Formula	Space group	Case	Theory	Remark	avg. Fermi velocity vF [10⁵ m/s]
ZrZnPbAl	Pmmm	biaxially strained by -0.8% in the (001) plane	r2SCAN meta-GGA	doubtful	6.153